Simulation summary

With r²SCAN, we obtain for Li2CaMgBr4Cl2 (P1) (-2% uniaxial strain along [010]) an a of 6.702 Å, a b lattice parameter of 6.666 Å, a lattice parameter c of 7.311 Å, a volumetric mass density of 3.169 g/cc, an avg. NN distance rNN of 2.547 Å and a shortest Ca–X distance (X in the first shell) of 2.703 Å.
With r²SCAN, we obtain for ZrWO4 (Pc) a volume of 11.1 Å^3/atom.
With PET-OMAD-S (machine-learned potential), we obtain for LaRbSeTe (R3m) an elastic constant C44 of 16.15 GPa, a Poisson's ratio (Voigt–Reuss–Hill average) of 0.327, a polycrystalline longitudinal sound velocity of 2.942 km/s, a polycrystalline shear wave velocity of 1.493 km/s and a Debye temperature from elastic constants of 150.5 K.
Calculations on Al4NiPtRh2 (R-3m) with OFR2 yield a formation energy per atom of -0.90 eV per atom.
With HSE, we obtain for Sn2CdBeP4 (I-4) a calculated band gap of 1.61 eV.
In the lab, MnS2 (pyrite, Pa-3) shows an ordered moment of 5 μB (for Mn). Calculations on MnS2 (Pa-3) with r²SCAN yield a max. atomic spin moment ms of 1.136 μB.
With PET-MAD-S 1.6 (machine-learned potential), we obtain for Ta2W3Mo2 (R-3m) a volume of 16.4 Å^3/atom.
Calculations on Al3RhS6 (R-3) (uniaxial strain ∥ [0001]: +1.6%) with r2SCAN+SOC yield a calculated minimum direct energy gap of 1.334 eV.
With vdW-DF3-opt2, we obtain for LiHTe (P21/m) a volume of 19.6 Å^3/atom.
Calculations on Ga2ZnRu (P4/mmm) with LDA (VWN) yield an electronic DOS in a window of about ±0.2 eV centered on the Fermi energy of 0.513 states/eV per atom and an avg. Fermi velocity vF of 4.720 10⁵ m/s.
Calculations on Sr2SiO4 (P21/m) with HSE (remark: doubtful) yield a hole effective mass mh* harmonically averaged over directions of 3.159 mₑ.
Calculations on SnInAgMg (P3m1) with r²SCAN yield an electronic DOS in a window of about ±0.2 eV centered on the Fermi energy of 0.272 states/eV per atom, an avg. Fermi velocity vF of 9.599 10⁵ m/s, a ħω_p (directional average) of 5.418 eV, an unscreened plasma energy in the basal plane of 5.501 eV, an unscreened plasma frequency along c of 5.250 eV and a ρ0λ averaged over transport directions of 17.43 10⁻¹⁶ Ω m².